Calculated properties

Calculations on a F–Al defect pair (F_O–Al_Hf) in ferroelectric orthorhombic HfO2 (charge -1, spin 1/2, on the O site with 3 Hf at a mean 2.10 Å, about C1 symmetry, nucleus: Hf with 7 O at 2.05 to 2.28 Å, 3.24 Å from the atom with the most spin) with DD-PBE0 on HSE06 geometries (remark: hardly checked against measurements for such a metal; this charge is never the stable one; the electron may be partly the host's own; the orbital term is left out, and may be large; the isotropic part lacks core polarization) yield a ¹⁷⁷Hf isotropic hyperfine parameter a_iso of 0.25 MHz and a ¹⁷⁷Hf dipolar HFC A_dip (A∥ = A_iso + 2A_dip) of 8.11 MHz.
Calculations on a surface O atom (bonded to Zr, and to Ti of the adsorbate; accepting an H bond from O; 0.4 Å above the adsorbate-free surface's top heavy atom) beside the adsorbed product of the step O-H* + Ti(NMe2)4 → O-Ti(NMe2)3* + HNMe2 on surface-hydroxylated m-ZrO2(-111) (4.5 OH_br/nm²) (coverage 0.75 × 10¹⁴ cm⁻²) with r2SCAN on r2SCAN+rVV10 geometries (remark: the product may have lower forms) yield an initial-state Bader charge of O (no core hole) of -1.15 e and a QTAIM charge of O in the presence of the core hole, including the hole's charge of -0.73 e.
With HSE06 on r2SCAN geometries, we obtain for a Ga atom (bonded to 4 O; to 5 O without the defect; 2.10 Å from the defect) at an O vacancy (charge +2; the missing O was bonded to 1 Ga and 3 Zn; nearest metals Ga at 2.1 Å, Zn at 2.7 Å, Zn at 2.8 Å, Zn at 2.9 Å and Ga at 3.2 Å) in amorphous Ga-Zn-O with Ga:Zn = 1:1 (remark: such values missed their lab check; a learned potential made the glass; includes a lasting rearrangement of the glass) a C_Q (e²qQ/h) of ⁷¹Ga of 23.5 MHz.
Calculations on Al_Ga near the a-Al2O3/a-InGaZnO4 interface (6.3 Å into the amorphous InGaZnO4 from interface 1, at a site bonded to 4 O, Fermi level at the VBM of amorphous InGaZnO4, against fcc Al and α-Ga) with HSE06 (remark: one site in one model; a hybrid's energy for a metal is a doubtful reference; not checked against measurements) yield a formation energy for a defect charge of 0 of -2.73 eV.
Calculations on an O atom (neighbours Ga at 1.82 Å (which has 4 O), Ga at 1.84 Å (4 O), In at 2.24 Å (6 O); 1.98 Å from the defect) at an O vacancy (charge +2; the missing O was bonded to 1 In and 2 Ga; nearest metals Ga at 2.2 Å, Ga at 2.3 Å, In at 2.5 Å, Ga at 2.8 Å and Ga at 3.6 Å) in amorphous In-Ga oxide (In:Ga = 1:1) with HSE06 on r2SCAN geometries (remark: such values missed their lab check; a learned potential made the glass; the sign means little, as η is near 1) yield a ¹⁷O C_Q of 4.88 MHz and an EFG asymmetry parameter η of 0.97.
Calculations on a Te–Sb defect pair (Te_Si–Sb_Si) in diamond cubic Si (Fd-3m, No. 227) (most stable geometry for each charge state) with DD-r2SCAN (remark: the pair may not be bound) yield a (2+/+) CTL above the VBM of 0.27 eV, a pressure dependence of the (+2/+1) level above EV, d(ET − EV)/dP of -10 meV/GPa and a shift per unit pressure of the (+2/+1) trap depth measured from the conduction band edge, EC − ET of -7 meV/GPa.
Calculations on an O atom (bonded to 1 In, 1 Ga and 2 Zn; 2.53 Å from the defect) at an O vacancy with one H 2.4 Å away (charge -1; as H on metal; the missing O was bonded to 2 In, 1 Ga and 1 Zn; the metals nearest to the vacant site are In at 1.5 Å, In at 1.8 Å, Zn at 2.6 Å, Ga at 2.9 Å and Zn at 3.7 Å) in amorphous phase of In-Ga-Zn-O with 5:1:3 cation stoichiometry with HSE06 on r2SCAN geometries (remark: such values missed their lab check; a learned potential made the glass; it may ionize in a larger cell; metals trap two of the electrons, and in HSE06 such forms are almost never as stable as charge +1) yield a ¹⁷O C_Q of 3.88 MHz.
With RPBE//rev-vdW-DF2, we obtain for the reaction Ti(N(CH3)2)2Cl2* → Ti(CH3NCH2)(N(CH3)2)Cl2* + H* on Al-terminated γ-TiAl(110) precovered with 7.3 Cl per nm² (1.37 nm² cell) (remark: the surface itself rearranges; the layer rearranges into a lower form than its reference; the layer has a lower arrangement that the search missed; the barrier may be too high, as the path starts above the reactants' lowest state; counts from the reactant's rearranged layer; the top may be too high, as its layer is in a higher form than the reactant's; the search may have missed a lower arrangement of the layer; may include a further rebuilding of the surface; the layer is metastable; the barrier may be too low, as DFT didn't follow the whole path; the reactant is unbound in this method, so this means little) an Ea from the adsorbed reactant of 2.76 eV.